Simulation summary

monoclinic hafnia, missing O atom neighboring a missing Hf atom, charge -3, spin 1/2, on the O site with 3 Hf at a mean 2.08 Å, about C1 symmetry, nucleus: O with 2 Hf at 1.93 Å, 3.74 Å from the atom with the most spin | DD-PBE0 on HSE06 geometries | isotropic ¹⁷O hyperfine coupling a: -5.60 MHz | axial ¹⁷O hyperfine coupling b (A∥ = a + 2b): -1.23 MHz | quadrupole coupling eQVzz/h of ¹⁷O: 1.59 MHz | net spin on the atom (in its Voronoi cell): 0.025 electrons
theta-Al2O3 [C2/m], N on O's site, charge 0, spin 1/2, on the O site with 3 Al at a mean 1.79 Å, about Cs symmetry, nucleus: O with 3 Al at 1.76 to 1.88 Å, 2.61 Å from the atom with the most spin | HSE06 | isotropic ¹⁷O hyperfine coupling a: -22.1 MHz | axial ¹⁷O hyperfine coupling b (A∥ = a + 2b): -9.57 MHz | quadrupole coupling eQVzz/h of ¹⁷O: 3.13 MHz | field-gradient asymmetry η: 0.38 | net spin on the atom (in its Voronoi cell): 0.054 electrons | net s spin on the atom (in its PAW sphere): 0.003 electrons
quartz (silicon dioxide) [P3221], interstitial O neighboring interstitial O, charge 0, spin 1, about C1 symmetry, nucleus: O with 2 Si at 1.61 to 1.62 Å, 2.41 Å from the atom with the most spin | PBEsol on HSE06 geometries | isotropic ¹⁷O hyperfine coupling a: -3.50 MHz | axial ¹⁷O hyperfine coupling b (A∥ = a + 2b): -1.58 MHz | quadrupole coupling eQVzz/h of ¹⁷O: -5.66 MHz | net spin on the atom (in its Voronoi cell): 0.019 electrons